{"formula": "ordered Mg0.5Cd0.5S", "sg": "R-3m", "case": "neutral missing Mg atom, 28-atom cell, chemical potentials of the pure elements", "xc": "LAK", "remark": "doubtful: it includes the strain energy of another functional's geometry", "energy of formation [eV]": 5.50}
{"formula": "Zr4CN3", "sg": "R-3m", "case": "neutral N antisite on the C site, 32-atom cell, chemical potentials of the pure elements", "xc": "DFT (PBE)", "energy of formation [eV]": -1.56}
{"formula": "Ta2VC3", "sg": "P-3m1", "case": "neutral missing Ta atom, 24-atom cell, chemical potentials of the pure elements", "xc": "DFT (r2SCAN)", "energy of formation [eV]": 4.05}
{"formula": "Mo3C2P", "sg": "R32", "case": "neutral missing Mo atom, 24-atom cell, chemical potentials of the pure elements", "xc": "MACE-MPA-0 (machine-learned potential)", "energy of formation [eV]": 2.73}
{"formula": "ordered Sn0.1Si0.9", "sg": "Cm", "case": "neutral Sn antisite on the Si site (site 1 of 9), Si-rich case, periodic cell with 30 atoms", "xc": "DFT (PBEsol)", "energy of formation [eV]": -0.28}
{"formula": "CaCu5", "sg": "P6/mmm", "case": "neutral missing Ca atom, Cu-rich case, periodic cell with 36 atoms", "xc": "DFT (PBE)", "remark": "doubtful: it includes the strain energy of another functional's geometry", "energy of formation [eV]": 1.44}
{"formula": "Ge5Si", "sg": "P3m1", "case": "neutral Ge-on-Si antisite, 24-atom cell, Si-rich", "xc": "DFT (LDA)", "remark": "doubtful", "energy of formation [eV]": -0.07}
{"formula": "Si4C3Ge", "sg": "P-4m2", "case": "neutral F interstitial, 32-atom cell, chemical potentials of the pure elements", "xc": "DFT (PBEsol)", "energy of formation [eV]": -2.31}
{"formula": "GeSi4", "sg": "Cm", "case": "neutral Si vacancy (site 4 of 8), 30-atom cell, Ge-rich", "xc": "SevenNet-0 (machine-learned potential)", "energy of formation [eV]": 1.43}
{"formula": "CoNiCuAl", "sg": "I-4m2", "case": "neutral Co antisite on the Al site, 32-atom cell, chemical potentials of the pure elements", "xc": "DFT (r2SCAN)", "remark": "doubtful: it includes the strain energy of another functional's geometry", "energy of formation [eV]": 0.81}
{"formula": "rhombohedral CrCl3", "sg": "R-3", "case": "neutral Cr vacancy, 32-atom cell, Cr-rich", "xc": "r2SCAN+rVV10", "remark": "doubtful: it includes the strain energy of another functional's geometry", "energy of formation [eV]": 7.73}
{"formula": "ordered Si0.5Ge0.5", "sg": "Pmma", "case": "neutral Si self-interstitial, Si-rich case, periodic cell with 32 atoms", "xc": "DFT (r2SCAN)", "remark": "doubtful: it includes the strain energy of another functional's geometry", "energy of formation [eV]": 4.46}